First-principles data

| compound | space group | system | method | remark | result |
|---|---|---|---|---|---|
| 4H-SiC | - | vanadium-on-Si substitution paired with a H interstitial defect, Si_k site, net magnetic moment 1 μB when the charge is +1 and 2 μB when it is 0 | r²SCAN | such values missed their lab check | PL band width W(0 K) for electron capture by the +1 state 0.33 eV; emission FWHM at 0 K for hole capture in charge state 0 0.32 eV |
| diamond cubic Si | - | N at a substitutional site paired with Se at a substitutional site, total magnetization (μB): 0 for q = +1, 1 for q = 0 | HISS | depends on the cell's size; such values missed their lab check | emission FWHM at 0 K for hole capture in charge state 0 0.06 eV |
| monoclinic HfO2 | P2_1/c | N-on-O substitution paired with a N-on-O substitution, 4-fold Hf-coordinated O site (mean distance 2.20 Å) and 4-fold Hf-coordinated O site (mean distance 2.20 Å), total magnetic moment 1 μB for q = -1 and 0 μB for q = -2, metastable configuration for q = -2 | HSE06 | one charge is never the lowest (negative U); the pair isn't bound at some charges; the host also self-traps holes; such values missed their lab check | emission FWHM at 0 K for hole capture in charge state -2 0.47 eV |